Calculated properties

Task: estimate the HSE06 hybrid DFT result for tetragonal BeMgP₄PbSn in #82.
Answer: elastic constant C44 48.32 GPa, energy of mixing from MgBeSn2P4 and MgBePb2P4 in the I-4 structure 6.181 meV/atom, Poisson's ratio (Hill average) 0.266, longitudinal speed of sound in a polycrystal 5.159 km/s, transverse speed of sound in a polycrystal 2.913 km/s and elastic Debye temperature 341.0 K

Q: What does HSE03 give for a (100) slab of tetragonal Heusler FeRh₂Sn (6.1-Å-thick slab)?
A: The computed band gap is 0.00 eV.

Task: estimate the r2SCAN+SOC result for a (101̄0) slab of trigonal AlCu₆Y₂ in #164 (13.9-Å-thick slab).
Answer: work function 3.15 eV

Q: What does DFT (PBEsol) give for the neutral Sc self-interstitial (Scᵢ) in tetragonal As₂Sc₃Te in #139 (30-atom host supercell, chemical potentials taken from the elemental phases)?
A: The formation energy is 3.37 eV.

Q: What does r2SCAN meta-GGA give for cubic ordered Ba₀.₂₅Sr₀.₇₅Po in #221?
A: The mean electron effective mass is 0.35 m_e.

Task: estimate the DFT (PBEsol) result for orthorhombic BiGaSr in #62.
Answer: density of states within about 0.4 eV of the Fermi level 0.198 states/eV per atom, shear modulus (Hill average) 14.96 GPa, Young's modulus (Hill average) 39.02 GPa, Poisson's ratio (Hill average) 0.304, longitudinal speed of sound in a polycrystal 2.862 km/s and transverse speed of sound in a polycrystal 1.519 km/s

Task: estimate the DFT (PBEsol) result for neutral As on the P site (AsP) (site 1 of 2) in rhombohedral Al₃As₂BP₂ in #160 (32-site supercell).
Answer: computed widest gap near the Fermi level 0.621 eV and computed gap between filled and empty levels 0.621 eV

Task: estimate the r2SCAN meta-GGA result for the (11-20) surface of Mn2ZnC in R3m (8.4 Å film).
Answer: net magnetic moment 1.39 μB/atom

Task: estimate the PET-OMAD-S (machine-learned potential) result for tetragonal CaRhSb₂ in #129.
Answer: formation energy -0.69 eV/atom

Q: What does r2SCAN meta-GGA give for tetragonal CoCuSn₄ in #123?
A: The lattice constant a is 4.436 Å and the lattice constant c is 6.267 Å.

Task: estimate the DFT (PBEsol) result for PbCd2Hg2Se5 in P1.
Answer: computed widest gap near the Fermi level 0.775 eV and computed gap between filled and empty levels 0.775 eV

Task: estimate the r2SCAN meta-GGA result for a (100) slab of monoclinic MnV₁₀ in #12 (20.6-Å-thick slab).
Answer: surface energy 3.00 J/m2